* bare Cu(111) slab, bis(cyclopentadienyl)dimethylhafnium adsorbed on a full inhibitor layer of butanethiol (bound by BuSH → C4H9S* + ½ H2; 6.1 per nm²), less one molecule per cell,, supercell area of 1.48 nm²: r2SCAN+rVV10 (remark: not checked against measurements) adsorption energy of the intact molecule, negative when bound -0.63 eV
* amorphous HfO₂ surface with an OH density of 6.7 nm⁻², reaction [C2H5O]* + Hf(NEtMe)4 → NEtMe* + [C2H5O]Hf(NEtMe)3 (Hf(NEtMe)4 = tetrakis(ethylmethylamido)hafnium) at a full inhibitor layer of ethanol (bound by EtOH + OH* → C2H5O* + H2O; 5.9 per nm²), 1.19 nm² supercell, gas pressure 10 Pa: transition-state theory on HSE06-D3(BJ)//r2SCAN+rVV10 (remark: not checked against measurements; crowded by its periodic images; from a constrained structure, not a true saddle; one patch of a glass that a learned potential made; with estimated vibrations) Arrhenius activation energy Ea with the adsorbed state as initial state, T = 250 °C 3.10 eV, log10(k/s⁻¹) from the adsorbed state at 250 °C -20.5
* amorphous SiO2 with 4.1 OH per nm², GaCl3 adsorbed on a full inhibitor layer of (dimethylamino)trimethylsilane (bound by SiMe3(NMe2) + H* → SiC3H9* + C2H7N; 2.8 per nm²), 1.45 nm² cell, gas at 10 Pa: transition-state theory on rev-vdW-DF2//r2SCAN+rVV10 (remark: not checked against measurements; one patch of a glass that a learned potential made; the slab has a lower form; with estimated vibrations) log10(equilibrium coverage) of the molecularly adsorbed species at 250 °C, as a fraction of sites and with reactions neglected -8.5
* bare TiN(100), reaction MoCl5 → MoCl4* + Cl* at a full inhibitor layer of octylphosphonic acid (bound by OctPO3H2 → PC8H18O3* + ½ H2; 5.0 per nm²), 1.78 nm² cell, gas at 10 Pa: transition-state theory on r2SCAN+rVV10 (remark: not checked against measurements; a product has no bond to the surface, and might desorb; an unconfirmed saddle; the adsorbed precursor is ionized, so this holds only at about one per cell; the product can fall back, so it assumes a further step that takes 1 s; with estimated vibrations) log10 of the net rate per site in s⁻¹ at 250 °C, ignoring competing reactions 0.8, log10 of the net rate per site in s⁻¹ at 400 °C, ignoring competing reactions 0.0, log10 of the net rate per site in s⁻¹ at 550 °C, ignoring competing reactions -2.2
* bare Ru(0001) slab, reaction Al(iBu)3 → C12H26Al* + H* (by C-H scission; Al(iBu)3 = triisobutylaluminium) at a full inhibitor layer of butanethiol (bound by BuSH → C4H9S* + ½ H2; 5.7 per nm²), less one molecule per cell,, supercell area of 1.57 nm²: rev-vdW-DF2//r2SCAN+rVV10 (remark: not checked against measurements) reaction energy from the separated reactants to the adsorbed products 0.16 eV
* amorphous Ta₂O₅ at an OH density of 4.7 per nm² on which Ru(cymene)(chd) has bound as O-Ru(cymene)(chd·H)* by taking H from a surface O-H*, reaction Ru(cymene)(chd·H)* + H2 → RuH(cymene)* + chd·H2, supercell area of 1.27 nm²: r2SCAN+rVV10 (remark: not checked against measurements; one patch of a glass that a learned potential made; other bonds change too; the slab has a lower form) reaction energy from the separated reactants to the adsorbed products 0.38 eV, energy of the separated products relative to the separated reactants 0.54 eV, product desorption energy 0.17 eV
* bare W(110) slab, reaction MoCp2H2 → MoH(C5H5)2* + H* (MoCp2H2 = bis(cyclopentadienyl)dihydridomolybdenum) at a full inhibitor layer of butanethiol (bound by BuSH → C4H9S* + ½ H2; 6.1 per nm²), supercell area of 1.48 nm²: optB88-vdW//r2SCAN+rVV10 (remark: not checked against measurements; from a constrained structure, not a true saddle; other bonds change too; the inhibitors move aside, over an unknown barrier) TS energy relative to separated reactants 7.43 eV, Ea from the adsorbed state 7.93 eV, ETS(inhibited) − ETS(uninhibited), each at its best site 11.69 eV
* β-phase Si₃N₄ (0001) facet with areal densities [Si-H] = 6.0 nm⁻² and [NH] = 6.0 nm⁻², reaction Ru(tmm)(CO)3 → Ru(tmm)(CO)2* + CO (Ru(tmm)(CO)3 = tricarbonyl(trimethylenemethane)ruthenium), 1.50 nm² supercell, gas pressure 10 Pa: transition-state theory on ωB97M-V//r2SCAN+rVV10 (remark: r2SCAN+rVV10 missed its lab check on sticking probabilities; from a constrained structure, not a true saddle; with estimated vibrations) log10 of the net rate per site in s⁻¹ at 150 °C, ignoring competing reactions -11.6, log10 of the net rate per site in s⁻¹ at 250 °C, ignoring competing reactions -9.7, log10 of the net rate per site in s⁻¹ at 350 °C, ignoring competing reactions -8.4, log10 of the net rate per site in s⁻¹ at 450 °C, ignoring competing reactions -7.4
* bare Mo(110) slab, reaction C8H10N* + H2 → PhNMe2 + H* at a full inhibitor layer of N,N-dimethylaniline (bound by PhNMe2 → C8H10N* + ½ H2; 2.0 per nm²), supercell area of 1.54 nm²: optB88-vdW//r2SCAN+rVV10 (remark: r2SCAN+rVV10 missed its lab check on layers' densities and losses) Ea from the adsorbed state 0.68 eV, TS energy relative to separated reactants 0.59 eV, largest barrier from a minimum on the path itself 1.76 eV, reaction energy from the separated reactants to the adsorbed products -0.51 eV, energy of the separated products relative to the separated reactants 1.84 eV, product desorption energy 2.35 eV
* hydroxylated monoclinic ZrO₂(1̄11) with 4.5 bridging OH nm⁻², reaction O-H* + MoCl5 → O-MoCl4* + HCl at a full inhibitor layer of butanal (bound by butanal + H* → C4H9O*; 3.0 per nm²), less one molecule per cell,, 1.33 nm² supercell, gas pressure 10 Pa: transition-state theory on HSE06-D3(BJ)//r2SCAN+rVV10 (remark: not checked against measurements; with estimated vibrations) log10 of the net rate per site in s⁻¹ at 250 °C, ignoring competing reactions 4.1, log10 of the net rate per site in s⁻¹ at 400 °C, ignoring competing reactions 4.1, log10 of the net rate per site in s⁻¹ at 550 °C, ignoring competing reactions 4.0
* clean TiSi₂(001) with the C54 structure, reaction MoO2Cl2 → MoOCl2* + O* at a full inhibitor layer of ethanol (bound by EtOH → C2H5O* + H*; 5.1 per nm²), 1.57 nm² supercell, gas pressure 10 Pa: transition-state theory on rev-vdW-DF2//r2SCAN+rVV10 (remark: not checked against measurements; from a constrained structure, not a true saddle; the inhibitors move aside, over an unknown barrier; the slab has a lower form; the top may be a constrained point on the way into the layer; with estimated vibrations) Arrhenius activation energy Ea with the adsorbed state as initial state, T = 400 °C 0.46 eV, log10(k/s⁻¹) from the adsorbed state at 400 °C 7.3, log10 of the rate constant of the reverse reaction in s⁻¹ at 400 °C 0.9, log10(r_fwd / s⁻¹) per site at 400 °C, reverse reaction neglected -2.0
* bare Co(0001), tricarbonyl(1,3-cyclohexadiene)ruthenium adsorbed, 0.84 nm² cell: transition-state theory on optB88-vdW//r2SCAN+rVV10 (remark: not checked against measurements) molecular desorption activation energy from the local Arrhenius slope at 250 °C 2.41 eV, lg(k_des/s⁻¹), molecular desorption, T = 150 °C -8.3, lg(k_des/s⁻¹), molecular desorption, T = 250 °C -2.8, lg(k_des/s⁻¹), molecular desorption, T = 350 °C 0.9, lg(k_des/s⁻¹), molecular desorption, T = 450 °C 3.6
* amorphous Al2O3 with 7.2 OH per nm², bis(acetylacetonato)dicarbonylruthenium adsorbed, 2.22 nm² cell: r2SCAN+rVV10 (remark: one patch of a glass that a learned potential made; the slab has a lower form) closest O···H contact, O of the molecule to H of the surface 1.77 Å, net molecular charge in the adsorbed state (Bader partitioning) 0.00 e
* model native oxide of W (amorphous WO₃, 4.1 OH per nm²) bearing O-MoOF₃* from O-H* + MoOF₄ → O-MoOF₃* + HF, H2 adsorbed, 1.46 nm² supercell, gas pressure 10 Pa: transition-state theory on r2SCAN+rVV10 (remark: not checked against measurements; one patch of a glass that a learned potential made; the precursor's own reaction is doubtful) log10(equilibrium coverage) of the molecularly adsorbed species at 250 °C, as a fraction of sites and with reactions neglected -7.0
* amorphous TiO₂ surface with an OH density of 4.1 nm⁻², reaction O-H* + TiCl4 → O-TiCl3* + HCl at a full inhibitor layer of acetylacetone (enol) (bound by Hacac + OH* → C5H7O2* + H2O; 2.0 per nm²), less one molecule per cell,, 1.46 nm² supercell, gas pressure 10 Pa: transition-state theory on rev-vdW-DF2//r2SCAN+rVV10 (remark: not checked against measurements; one patch of a glass that a learned potential made; with estimated vibrations) Arrhenius activation energy Ea with the adsorbed state as initial state, T = 250 °C 0.45 eV, log10(k/s⁻¹) from the adsorbed state at 250 °C 8.7, log10 of the rate constant of the reverse reaction in s⁻¹ at 250 °C 8.9, Arrhenius activation energy for desorption of the gaseous product at 250 °C 0.26 eV, log10 k_des (k_des in s⁻¹) for the gaseous product at 250 °C 12.7, log10 of the reactive uptake coefficient at 250 °C -2.1
* bare Pt(111) slab, reaction Ru(tmm)(CO)3 → C7H5O3Ru* + H* (by C-H scission; Ru(tmm)(CO)3 = tricarbonyl(trimethylenemethane)ruthenium) at a full inhibitor layer of butylphosphonic acid (bound by BuPO3H2 → PC4H10O3* + ½ H2; 4.8 per nm²), less one molecule per cell,, 1.67 nm² supercell, gas pressure 10 Pa: transition-state theory on optB88-vdW//r2SCAN+rVV10 (remark: not checked against measurements; an unconfirmed saddle; the reference layer relaxed to a lower form; with estimated vibrations) log10 of the net rate per site in s⁻¹ at 150 °C, ignoring competing reactions -14.8, log10 of the net rate per site in s⁻¹ at 250 °C, ignoring competing reactions -12.4, log10 of the net rate per site in s⁻¹ at 350 °C, ignoring competing reactions -10.7